{"compound": "CHC on the (0001) surface of ruthenium precovered with 3.9 nitrogen atoms per nm²", "system": "in-plane cell area 1.02 nm²", "method": "r²SCAN+rVV10//rev-vdW-DF2", "remark": "the same calculation in rev-vdW-DF2 missed its lab check on clean surfaces; the layer rearranges into a higher form than its reference, and a lower one may exist; the search may have missed a lower arrangement of the layer", "ΔE_form (ref. CH4(g) and H2(g)) [eV]": 2.85, "ΔΔE_ads vs. clean surface (positive = weaker binding) [eV]": 0.86}